First-principles data

formula & case & theory & remark & energy of a shear domain wall (Frenkel-Kontorova model) [eV/nm] & energy of a tensile domain wall (Frenkel-Kontorova model) [eV/nm] & width of a tensile domain wall (Frenkel-Kontorova model) [nm] \\
\hline
MoSSe homobilayer with atomic sequence S-Mo-Se-Se-Mo-S from the bottom, on the sliding pathway from AbA BcB to AbA CaC & at -4% biaxial strain, sites lettered from the bottom, anions in capitals & rev-vdW-DF2 & not checked against measurements; sensitive to the choice of valence shells & 0.943 & 1.498 & 7.60 \\